First-principles data

compound; system; functional; remark; Ea from the adsorbed state [eV]; transition state energy with respect to the isolated reactants [eV]; activation energy of the reverse reaction starting from the adsorbed products [eV]; effective energy barrier including the desorption step (largest climb from any state to any later state) [eV]
H-covered Si(001)-2×1 with unrebonded SB steps; "reaction Si3H8(g) + H* → Si2H5* + SiH4(g) (exchange with a surface group; the molecule's Si atom gives one of its own H atoms to the leaving group, and takes the surface's) at a surface Si atom at a step's edge, 4.73 nm² cell"; ωB97M-V//r2SCAN+rVV10; not checked against measurements; 1.61; 1.12; 1.66; 1.61